{"compound": "wurtzite ZnO", "system": "lithium at an interstitial site (Li_i), q = +1, defect density 1×10²⁰ cm⁻³, without phonon-carrier scattering", "method": "HSE06 (partly with r2SCAN force constants) + T-matrix and Boltzmann transport", "remark": "the same calculation in r2SCAN missed its lab check on dopants that give free carriers; the defect's scattering is probably a little low", "mean phonon relaxation rate due to defect scattering at 1.5 THz [ns⁻¹]": 1.0, "mean phonon relaxation rate due to defect scattering at 2 THz [ns⁻¹]": 3.9, "mean phonon relaxation rate due to defect scattering at 3 THz [ns⁻¹]": 47, "mean phonon relaxation rate due to defect scattering at 4 THz [ns⁻¹]": 63}
{"compound": "bare Pt(111)", "system": "reaction MoO2Cl2 → MoO2Cl* + Cl* at a full inhibitor layer of (dimethylamino)trimethylsilane (bound by SiMe3(NMe2) → SiC5H14N* + ½ H2; 1.8 per nm²), less one molecule per cell,, 1.67 nm² cell", "method": "optB88-vdW//r2SCAN+rVV10", "remark": "not checked against measurements; an unconfirmed saddle", "transition-state energy referenced to the reactants at infinite separation [eV]": -1.70, "transition-state energy difference between the inhibited and uninhibited surfaces (inhibited − uninhibited, each at its best site) [eV]": -0.59}
{"compound": "rutile SnO2", "space_group": "P4_2/mnm", "system": "oxygen interstitial (O_i), charge +1, spin 1/2, about C1 symmetry, nucleus: Sn with 6 O at 1.96 to 2.10 Å, 2.09 Å from the atom with the most spin", "method": "DD-PBE0 on HSE06 geometries", "net spin within the atom's Voronoi cell [electrons]": 0.000}
{"compound": "alpha-quartz SiO2", "space_group": "P3_221", "system": "arsenic-vacancy pair (AsSi–VSi), charge 0, spin 1/2, about C1 symmetry, nucleus: Si with 4 O at 1.60 to 1.69 Å, 2.44 Å from the atom with the most spin", "method": "PBEsol on HSE06 geometries", "remark": "the isotropic part lacks core polarization", "Fermi-contact hyperfine coupling a for silicon-29 [MHz]": 10.9, "anisotropic HF interaction constant b for ²⁹Si (defined by A∥ = a + 2b) [MHz]": 0.86}
{"compound": "clean α-Al2O3(0001)", "system": "surface O atom (bonded to 3 Al, and to Zr of the adsorbate; 0.1 Å below the adsorbate-free surface's top heavy atom; one of 3 alike) beside intact adsorbed Zr(NMe2)4, adsorbed at an areal density of 0.73/nm²", "method": "r2SCAN on r2SCAN+rVV10 geometries", "Bader charge on O in the ground state [e]": -1.62, "final-state partial charge on O from Bader analysis, including the charge of the core hole [e]": -0.94, "range of initial-state O 1s core-level shifts among like atoms (max − min) [eV]": 0.10}
{"compound": "CsCl-type NiAl(110) / one sheet of graphene / CsCl-type NiAl(110) junction", "system": "listed from the bottom up, matched at 8:18:8 surface cells, strained by up to 1.4%, close-packed rows parallel, taking the sheet's zigzag rows", "method": "r2SCAN+rVV10", "remark": "the same calculation in r2SCAN missed its lab check; an idealized interface; a lower structure may exist", "work of adhesion (between the graphene and the upper NiAl) [J/m²]": 0.39}
{"compound": "3C-SiC", "system": "substitutional platinum impurity at the carbon site (PtC), Δμ_i = 0 for all elements, relative to the elemental phases", "method": "r2SCAN with HSE06 band edges", "remark": "not converged with the cell's size; not checked against measurements", "formation energy (E_F = E_g/2) [eV]": 2.87, "equilibrium charge state for a mid-gap Fermi level [e]": 2}
{"compound": "hcp Ru(0001) / Nb-terminated A15 Nb3Al(001) junction", "system": "stacking from bottom to top, 17:4 coincidence cell, strain ≤ 1.6%, close-packed rows rotated by 7° from one crystal to the next", "method": "DFT (r2SCAN)", "remark": "an idealized interface", "Bader charge per area on the lower Ru (positive = electron loss) [e/nm²]": -8.4, "net Bader charge per area of the upper Nb3Al [e/nm²]": 8.4}
{"compound": "Al5Mo", "space_group": "R-3c", "system": "molybdenum vacancy defect (VMo)", "method": "r2SCAN + dilute-defect thermodynamics with r2SCAN vibrations", "remark": "this method missed its lab check on diffusion in compounds", "log10 c_eq (per lattice site) at 400 °C, stoichiometric composition": -9.5, "log10 of the equilibrium defect site fraction (per lattice site) at 400 °C, 0.2 at.% Al excess": -5.7, "log10 of the equilibrium defect site fraction (per lattice site) at 400 °C, 0.2 at.% Mo excess": -20.6}
{"compound": "Si2N2O glass", "system": "reaction Si-O + H2O → Si-OH + H-O of one molecule with one Si-O bond, at a typical Si–O–Si linkage of 122°, breaking bond 1.61 Å, target Si bonded to 3 O and 1 N, leaving O to 2 Si", "method": "r2SCAN on r2SCAN+rVV10 geometries", "remark": "not checked against measurements; a learned potential made the glass", "pre-reactive complex energy relative to the separated reactants (free molecule and empty glass) [eV]": 0.05}
{"compound": "AlH(CH3)2I(ads) → AlH(CH3)2(ads) + I(ads) on Al-terminated Al3Ta(110)", "method": "rev-vdW-DF2", "remark": "this method puts whole depositions too far uphill", "Δ_rE for separately adsorbed species [eV]": -0.37}
{"compound": "the aqueous cleavage of the Ge-Si bond of Ge(OSiH3)3-SiH3 (a cluster model of SiGe under its native oxide) by OH⁻", "system": "3 further explicit waters, etchant at 1 mol/L, associative path", "method": "ωB97M-V/C-PCM//B3LYP-D4", "remark": "this method missed its lab check; the change with temperature is unreliable; ωB97M-V's barriers for Ge and SiGe are far above those from measured etch rates", "log10 of the per-bond transition state theory rate in s⁻¹ at 80 °C in 1 M etchant": -2.1}